{"formula": "HfTeS", "sg": "P3m1", "xc": "r2SCAN+rVV10", "E_f [eV atom⁻¹]": -1.37}
{"formula": "Rb2Li2HfS4", "sg": "#12", "xc": "r²SCAN", "hole effective mass along the b axis [mₑ]": 0.40, "hole effective mass along a [mₑ]": 1.5}
{"formula": "Cs2HgTcCl6", "sg": "#166", "xc": "r2SCAN+rVV10", "E_f [eV atom⁻¹]": -1.50}
{"formula": "ordered MoAs0.5P0.5", "sg": "#44", "xc": "r²SCAN", "plasma frequency [eV]": 4.17, "Fermi-surface rms average of vF [×10⁵ m/s]": 3.97, "bulk resistivity × electron mean free path [×10⁻¹⁶ Ω m²]": 12.1, "minimum plasma frequency [eV]": 3.84, "largest principal value of ωp [eV]": 4.48, "resistivity–mean free path product along the best axis [×10⁻¹⁶ Ω m²]": 11.1}